Calculated properties

With transition-state theory on rev-vdW-DF2//r2SCAN+rVV10, we obtain for the reaction O-H* + HfCl4 → O-HfCl3* + HCl at a full inhibitor layer of CF3C2H4SH (bound by CF3C2H4SH + OH* → C3H4SF3* + H2O; 3.3 per nm²) on amorphous HfO₂ with 6.7 OH/nm² (surface cell area 1.19 nm², p = 10 Pa) (remark: not checked against measurements; one patch of a glass that a learned potential made; the separated products may be too high; with estimated vibrations) an Ea,des of the gaseous product at 250 °C (Arrhenius) of 0.27 eV and a log10 k_des (k_des in s⁻¹) for the gaseous product at 250 °C of 11.7.